{"compound": "Be2Si2P3Sb", "space_group": "C2", "method": "N12", "remark": "doubtful", "ε(0)": 11.2}
{"compound": "RbNaMgO2", "space_group": "C2/c", "system": "at 20 GPa", "method": "DFT-PBEsol", "ε(0)": 8.2}
{"compound": "LaK2RbBr6", "space_group": "R3", "system": "+1% (0001) biaxial strain, out-of-plane dimension fixed", "method": "DFT (r2SCAN)", "ε(0)": 5.4}
{"compound": "NbTl2FrS4", "space_group": "I-42m", "system": "+1.6% axial strain in the [110] direction", "method": "DFT-PBEsol", "ε(0)": 15.2}
{"compound": "ordered Cs0.5K0.5H", "space_group": "R3m", "method": "DFT-PBEsol", "ε(0)": 8.2}
{"compound": "Zn2BeCdS4", "space_group": "P3m1", "system": "+2.25% [1-100]/[0001] shear strain", "method": "DFT (r2SCAN)", "ε(0)": 8.7}
{"compound": "CdAs2PbO6", "space_group": "R3", "method": "DFT (r2SCAN)", "ε(0)": 8.5}
{"compound": "In2LuAlSe4S2", "space_group": "P1", "method": "DFT (r2SCAN)", "ε(0)": 20.3}
{"compound": "Zn4MgS3Te2", "space_group": "I-4m2", "method": "DFT-PBEsol", "remark": "doubtful", "ε(0)": 9.9}
{"compound": "Ca5B3O9F", "space_group": "Cm", "system": "+1.5% uniaxial strain along [010]", "method": "DFT (r2SCAN)", "ε(0)": 10.6}
{"compound": "TiSnHf2O8", "space_group": "Cmm2", "method": "r²SCAN+D3(BJ)-ATM", "ε(0)": 37.0}
{"compound": "ordered AlP0.5As0.5", "space_group": "P-4m2", "system": "pressure: 2 GPa", "method": "DFT-PBEsol", "remark": "doubtful", "ε(0)": 10.9}
{"compound": "Ca3SbBrCl2", "space_group": "P4/mmm", "method": "r²SCAN+D4", "ε(0)": 18.6}
{"compound": "Ge3N4", "space_group": "P31c", "system": "-1.2% axial strain in the [11-20] direction", "method": "DFT (r2SCAN)", "ε(0)": 9.2, "experimental value": "Ge3N4 (amorphous): static permittivity 8 (film, vapor deposited, average over growth temperatures)"}
{"compound": "Cd3Mg2S2Te3", "space_group": "Imm2", "method": "DFT (r2SCAN)", "ε(0)": 9.0}
{"compound": "InCs3P2", "space_group": "Ibam", "method": "DFT (r2SCAN)", "remark": "doubtful", "ε(0)": 12.4}
{"compound": "Pd2ZrO6", "space_group": "P-31m", "method": "DFT (r2SCAN)", "ε(0)": 22.9}
{"compound": "KC2N2I", "space_group": "C2/m", "method": "DFT-PBEsol", "ε(0)": 5.4}
{"compound": "CsISO2", "space_group": "Cm", "method": "DFT-PBEsol", "ε(0)": 6.9}
{"compound": "Zn2SiO4 phase II", "system": "pressure: 6 GPa", "method": "DFT-PBEsol", "ε(0)": 10.4, "experimental value": "Zn2SiO4 (willemite, R-3) at ambient pressure: static permittivity 6.6 (ceramic, at microwave frequency)"}
{"compound": "wurtzite ZnSe", "space_group": "P63mc", "system": "-1.5% (10-10) biaxial strain", "method": "PBEsol+D3(BJ)", "ε(0)": 9.4, "experimental value": "unstrained ZnSe (F-43m): static permittivity 9.2 (300 K)"}
{"compound": "M'-TaYO4", "method": "DFT (r2SCAN)", "ε(0)": 15.8}
{"compound": "ZnAlBO4", "space_group": "I-4", "system": "+1.6% biaxial strain in the (001) plane, other dimensions held", "method": "DFT (r2SCAN)", "ε(0)": 7.1}
{"compound": "Ba4N2HCl", "space_group": "R-3m", "method": "DFT-PBEsol", "remark": "doubtful", "ε(0)": 92.6}